1. La3Au3Sb4 in No. 220: DFT (PBEsol) volume 26 Å3/atom